Ni2Al3 (P-3m1), dissolved Pd, rich limits set by the pure elements or spontaneous vacancies, ignoring other compounds by optB86b-vdW on r2SCAN geometries (remark: the same calculation in r2SCAN missed its lab check; this route is in doubt) => activation energy for Ni-vacancy-mediated diffusion at equilibrium under Ni-rich conditions, referenced to the most stable site 4.35 eV, activation energy for Al-vacancy-mediated diffusion at equilibrium under Ni-rich conditions, referenced to the most stable site 2.79 eV, activation energy for Ni-vacancy-mediated diffusion at equilibrium under Al-rich conditions, referenced to the most stable site 2.78 eV, activation energy for Al-vacancy-mediated diffusion at equilibrium under Al-rich conditions, referenced to the most stable site 6.37 eV
Ni3Si (Pm-3m), La solute, rich limits set by the pure elements or spontaneous vacancies, ignoring other compounds by DFT-r2SCAN (remark: this method missed its lab check; this route is in doubt) => activation energy for Ni-vacancy-mediated diffusion at equilibrium under Ni-rich conditions, referenced to the most stable site 4.38 eV, activation energy for Ni-vacancy-mediated diffusion at equilibrium under Si-rich conditions, referenced to the most stable site 1.48 eV
NiAl (Pm-3m), dissolved K, rich limits set by the pure elements or spontaneous vacancies, ignoring other compounds by DFT-r2SCAN (remark: this method missed its lab check; may not be converged with the cell's size; this route is in doubt) => activation energy for Ni-vacancy-mediated diffusion at equilibrium under Ni-rich conditions, referenced to the most stable site 5.63 eV, activation energy for Ni-vacancy-mediated diffusion at equilibrium under Al-rich conditions, referenced to the most stable site 2.59 eV
Ni2Si (Pnma), La solute, rich limits set by the pure elements or spontaneous vacancies, ignoring other compounds by DFT-r2SCAN (remark: this method missed its lab check; this route is in doubt) => activation energy for Ni-vacancy-mediated diffusion at equilibrium under Ni-rich conditions, referenced to the most stable site 4.25 eV, activation energy for Ni-vacancy-mediated diffusion at equilibrium under Si-rich conditions, referenced to the most stable site 1.09 eV